Simulation summary

crystal	symmetry	case	theory	remark	result
monoclinic AgCuBr$_{2}$Cl$_{2}$	C2	-	OFR2	not the ground state	mean density of states in a window of roughly ±0.4 eV centred on E$_{F}$ 0.671 states/eV per atom; maximum atom-resolved spin moment 0.003 μB
trigonal Mg$_{4}$Hg$_{2}$S$_{3}$Se$_{3}$	P3m1	-	SOGGA	-	average electron effective mass 0.12 m0
eta-Sn$_{4}$Au	Ccce	-0.8% isotropic strain within the (010) plane	AM05	-	calculated electronic band gap 0.00 eV
trigonal TlYGeBr$_{6}$	P312	-	mBEEF	-	hole effective mass m$_{h}$* harmonically averaged over directions 2.093 m0